{"formula": "unsaturated bond on three-coordinate Si (nearest neighbors Ge, O and Si) near the boundary between SiO2 and the (001) face of Si0.5Ge0.5 strained to the lattice parameter of Si", "case": "0.7 Å into the Si0.5Ge0.5 from interface 2, total charge -1, reaction: Si-H + H in a bond of the channel → bare Si + H2", "xc": "r²SCAN", "remark": "one path at one site in one model; the bonds that change differ from those named; the products have a lower arrangement; the same calculation in HSE06 missed its lab check", "reverse barrier [eV]": 0.13, "reaction energy (final less initial state) [eV]": 1.00}
{"formula": "bare C-type (bixbyite) In2O3(111)", "case": "etch step *OH + *OH → *O + H2O(g) (H2O forming from OH and a neighbouring OH; once the site has reacted with 2 HBr), cell area 1.78 nm²", "xc": "r2SCAN+rVV10", "remark": "not checked against measurements; the initial surface may have a lower form; the product is barely a minimum", "reverse barrier (from the adsorbed products) [eV]": 0.00}
{"formula": "α-cristobalite SiO2(101) slab with 4.9 single Si–OH groups per square nanometer of surface", "case": "reaction B-O-H* + InMe3 → B-O-InMe2* + CH4 (next cycle's ligand exchange; following O-H* + BCl3 → O-BCl2* + HCl and then O-BCl2* + H2O → O-BCl(OH)* + HCl and then O-BCl(OH)* + H2O → O-B(OH)2* + HCl; the grafted B is bonded to one O of the surface), cell area 1.63 nm²", "xc": "r2SCAN+rVV10", "remark": "this method missed its lab check on barriers; other bonds change too", "reverse barrier (from the adsorbed products) [eV]": 1.56}
{"formula": "otherwise Cl-covered Si(001)-2×1", "case": "reaction BH3(g) → BH2* + H* (dissociative adsorption) at the two atoms of one dimer (bare Si and bare Si), 2.36 nm² cell", "xc": "rev-vdW-DF2//r2SCAN+rVV10", "remark": "r2SCAN+rVV10 missed its lab check on barriers; a higher saddle may lie on the way; the saddle covers only a later part of the step; the saddle covers only part of the step", "reverse barrier [eV]": 0.07}
{"formula": "near-interface Si dangling bond backed by three O, SiO2 on Si(001)", "case": "3.1 Å into the amorphous SiO2 from interface 1, total charge 0, reaction: Si-Cl + H2O → Si-OH + HCl", "xc": "r²SCAN", "remark": "one path at one site in one model; the top is that of the reactants' approach, before the bond breaks; the products have a lower arrangement; not checked against measurements", "reverse barrier [eV]": 0.91}
{"formula": "bare wurtzite ZnO(10-10)", "case": "reaction ZrCp(NMe2)3 → Zr(C5H5)(NMe2)2* + NMe2* (dissociative adsorption), 1.34 nm² cell", "xc": "RPBE//r2SCAN+rVV10", "remark": "r2SCAN+rVV10 missed its lab check on barriers; a higher saddle may lie on the way; a lower path may exist; crowded by its periodic images; the saddle covers only a later part of the step; the saddle covers only part of the step", "reverse barrier [eV]": 0.72}
{"formula": "an O vacancy near the interface of SiO2 on GaN(1-100)", "case": "0.7 Å into the amorphous SiO2 from interface 1, total charge 0, reaction: the O vacancy + H2 → 2 H on its cations", "xc": "r²SCAN", "remark": "one path at one site in one model; an end point may not be fully relaxed; more than one step, with one saddle converged; the path dips below its end; the end differs between HSE06 and r2SCAN; not checked against measurements", "reverse barrier [eV]": 0.70}
{"formula": "O vacancy near the interface of orthorhombic Hf0.5Zr0.5O2(100) on amorphous Al2O3", "case": "0.8 Å into the orthorhombic Hf0.5Zr0.5O2 from interface 1, total charge 0, reaction: the O vacancy + H2 → 2 H on its cations", "xc": "HSE", "remark": "one path at one site in one model; the bonds that change differ from those named; a carrier stays in the bands, so the reacting atoms have another charge; not checked against measurements", "reverse barrier [eV]": 0.66}
{"formula": "AlN(10-10) surface with one OH on every surface Al atom and one H on every surface N atom", "case": "etch step *Al + *NH2 + HCl(g) → *Al-Cl + NH3(g) (HCl turning NH2 into NH3; once the site has reacted with 1 HCl), cell area 0.93 nm²", "xc": "r2SCAN+rVV10", "remark": "not checked against measurements; a barrierless path may exist; includes the relief of any strain from the step before; other bonds change too; the path doesn't form the gaseous product; the surface is metastable, as it has a lower form", "reverse barrier (from the adsorbed products) [eV]": 2.77}
{"formula": "oxygen vacancy near the HfSiO4/Si(001) interface", "case": "7.1 Å into the amorphous HfSiO4 from interface 1, the upper (001) face of Si against HfSiO4, total charge +1, reaction: H in the O vacancy → the vacancy + H on a nearby anion", "xc": "r²SCAN", "remark": "one path at one site in one model; the products have a lower arrangement; not checked against measurements", "reverse barrier [eV]": 0.35, "reaction energy (final less initial state) [eV]": 2.20}
{"formula": "O_3≡Si• dangling-bond centre near the interface of nitrided SiO2 on Si0.75Ge0.25(110) strained to Si", "case": "6.1 Å into the amorphous SiO2 from interface 1, total charge 0, reaction: Si• + HF → Si-F + H", "xc": "r²SCAN", "remark": "one path at one site in one model; the released atom ends up bonded, not free; not checked against measurements", "reverse barrier [eV]": 2.60}
{"formula": "clean monoclinic HfO2 (-111) surface", "case": "reaction AlCl3 → AlCl2* + Cl* (dissociative adsorption), cell area 1.31 nm²", "xc": "RPBE//r2SCAN+rVV10", "remark": "r2SCAN+rVV10 missed its lab check on barriers; a higher saddle may lie on the way; the saddle covers only a later part of the step; the saddle covers only part of the step", "reverse barrier [eV]": 0.22}